Computed values

PBEsol run on Na2MgI4 (space group I4/mmm) finished: computed direct gap E_g,dir = 2.485 eV
HSE06 run on BaSiF6 (space group R-3m), ε_[0001] = +2%, uniaxial finished: computed direct gap E_g,dir = 9.925 eV, elastic strain energy = 1.561 meV/atom, uniaxial stress σ (positive in tension) = 1.797 GPa
LC-ωPBE run on Cd3HgZn2Te6 (space group P3m1) finished: computed direct gap E_g,dir = 5.655 eV
r²SCAN+rVV10 run on Sn2As2Te5 (space group P-3m1), -1% (0001) biaxial strain finished: computed direct gap E_g,dir = 0.201 eV